First-principles data

Q: What does r²SCAN+rVV10 with independent particles and G0W0's gap, at 157 nm give for β-beryllium dihydroxide (gap: G0W0, wavelength: 157, thickness: 500)?
A: The index of refraction at λ = 157 nm (if hν is below the direct bandgap) is 1.59 and the double refraction at 157 nm (if that is longer than the direct-gap wavelength) is 0.032.